Calculated properties

Fe7N2 in C2221 by r2SCAN meta-GGA -> net moment 0.00 μB per atom
ThGa4 in P6/mmm by r2SCAN meta-GGA -> net moment 0.00 μB per atom
Ge2MgNi2 in I4/mmm by r2SCAN meta-GGA -> net moment 0.00 μB per atom
CsN36Nb6Si18W3 in P-6m2 by r2SCAN meta-GGA (remark: the magnetic order is undecided) -> net moment 0.02 μB per atom
Co2ScSi2Ti in P21/c by r2SCAN meta-GGA -> net moment 0.00 μB per atom
As2Ga4In4O26Te3 in R-3 by r2SCAN+rVV10 -> net moment 0.00 μB per atom
NbO48Sb31 in P1 by r2SCANh -> net moment 0.00 μB per atom
C16Ca4GaHg2K in P3m1 by r2SCAN+rVV10 -> net moment 0.00 μB per atom
Ho2Te3 in C2/m by r2SCAN+D4 (remark: 4f moments left out) -> net moment 0.00 μB per atom
Mg2NiO4 in Cmmm by HSE06 hybrid DFT -> net moment 0.00 μB per atom
Ba2Se4Zr in P42/ncm by r2SCAN meta-GGA -> net moment 0.00 μB per atom
Ba7CaCu4Ir4O24 in P2 by r2SCAN+U -> net moment 0.00 μB per atom
Ir3Si in P4/mbm by r2SCAN meta-GGA -> net moment 0.00 μB per atom
CLu2Te in R-3m by r2SCAN meta-GGA -> net moment 0.00 μB per atom
AgAs2Cd2Se6Tl in I-42m by r2SCAN+rVV10 -> net moment 0.00 μB per atom
Cs3As in P63cm by r2SCAN+rVV10 -> net moment 0.00 μB per atom
Ba5O28Ru9 in P1 by r2SCAN meta-GGA -> net moment 0.05 μB per atom
LiSmS2 in C2/m by r2SCAN+rVV10 (remark: 4f moments left out) -> net moment 0.00 μB per atom
TlGa3(BO3)4 in R-3 by r2SCAN meta-GGA -> net moment 0.00 μB per atom
Al16Pd7Sc6 in R3m by r2SCAN meta-GGA -> net moment 0.00 μB per atom
CaN8Ti7 in Fm-3m by r2SCAN meta-GGA -> net moment 0.00 μB per atom
GaLa2NiO6 in C2/m by r2SCAN+U -> net moment 0.10 μB per atom
BiCd2Pb3 in I41/amd by r2SCAN meta-GGA -> net moment 0.00 μB per atom
Bi2MgTe4 in C2/m by r2SCANh -> net moment 0.00 μB per atom